Simulation summary

derived from AFQMC on cohesion (with the RPA's size correction) predicts that the copper magnesium tin sulfide Cu2MgSnS4 in I-42m has a correlation contribution to the cohesive energy of 1.68 eV per atom. PBEsol gives V3CP in Cmcm a density of 5.92 g/cm³, an energy above competing phases of 2 meV/atom and a states at Fermi level of 0.72 per eV per atom. r2SCAN+DMFT at 600 K with a fixed double counting, paramagnetic predicts that the titanium tungsten carbide Ti3WC4 in R-3m has a paramagnet's gap by DMFT of 0.0 eV, a mass enhancement by DMFT of 1.04, an electronic heat capacity coefficient γ by DMFT, per formula unit of 4.1 mJ/(mol K²), a largest instantaneous local moment along one axis by DMFT of 1.48 μB and a paramagnet's largest lasting local moment along one axis by DMFT of 0.08 μB. r²SCAN predicts that the (100) surface plane of titanium arsenide Ti4As3 in I-43d has a work function of 4.17 eV.